Calculated properties

r2SCAN predicts that Mg4BC (space group P-3m1) (P-3m1-type order, 0% pairs of dissimilar atoms) has an electronic density of states near the Fermi level (within about 0.4 eV) of 0.229 states/eV per atom and an E − E(P3m1 ordering) of 205.1 meV per atom. HISS predicts that Ti2Ir2CoCuAl2 (space group P-4m2) (spins up-up-down) has an electronic density of states near the Fermi level (within about 0.4 eV) of 0.383 states/eV per atom, a spin polarization near E_F of 8.14 % and a max. atomic spin moment m_s of 1.739 μ_B. HSE06 gives Sn3Sb2Se6 (space group P-31m) an electronic density of states near the Fermi level (within about 0.4 eV) of 0.096 states/eV per atom. r²SCAN+rVV10 gives Ti2NbMoS8 (space group Pmm2) an electronic density of states near the Fermi level (within about 0.4 eV) of 0.375 states/eV per atom.